Simulation summary

crystal; theory; remark; density ρ of the insulating film [g/cm3]; electronic dielectric constant of the gate insulator
amorphous Sc0.6Tb0.4O1.5/Si heterojunction; r2SCAN; "a learned potential made the glass; this method failed its lab check"; 5.551; 4.029
amorphous Ga0.6Hf0.4O1.7/4H-SiC heterojunction; r2SCAN; a learned potential made the glass; 6.637; 3.591
amorphous Ta0.6Si0.4O2.3/Si3Ge heterojunction; r2SCAN; "a learned potential made the glass; this method failed its lab check"; 5.042; 3.119
amorphous ZrO2/GaSb heterojunction; r2SCAN; "a learned potential made the glass; this method failed its lab check"; 5.262; 4.525
amorphous Mg0.7Hf0.3O1.3/1L-WS2 heterojunction; r2SCAN; "a learned potential made the glass; this method failed its lab check"; 5.459; 3.300
amorphous P0.9Er0.1O2.4/Si heterojunction; r2SCAN; "a learned potential made the glass; this method failed its lab check"; 2.338; 2.056
amorphous Ta0.8B0.2O2.3/GaN heterojunction; r2SCAN; a learned potential made the glass; 6.099; 3.602
amorphous Zr0.7Al0.3O1.85/4H-SiC heterojunction; r2SCAN; a learned potential made the glass; 4.710; 4.056
amorphous La0.6Si0.4O1.7 on 4H-SiC; r2SCAN; a learned potential made the glass; 4.930; 3.391
amorphous Si0.6Al0.4N1.2 on Ga2AsSb; r2SCAN; "a learned potential made the glass; this method failed its lab check"; 2.761; 3.922
amorphous Ga0.8Al0.2O1.5 on GaAs; r2SCAN; "a learned potential made the glass; this method failed its lab check"; 4.537; 3.220
amorphous B0.8Ge0.2O1.6/4H-SiC heterojunction; r2SCAN; a learned potential made the glass; 2.044; 2.059